Computed values

| compound | case | theory | remark | initial Bader charge of the Si recoil atom [e] | mean Bader charge on the bonded Si neighbors before the kick [e] |
|---|---|---|---|---|---|
| Si(100)-(2×1), with one H on each dimer atom, then modified (H replaced by Br: 6.8 per nm²) | recoil ejection of SiBr from the surface, kick along the outward normal to the group SiBr as a whole, which has 3 Si-Si bonds to the surface and whose Si lies 2.10 Å below the highest atom, 1.18 nm² cell at 0 K | r²SCAN | Bader's method divides the host's own bonds unreliably | 0.59 | 0.21 |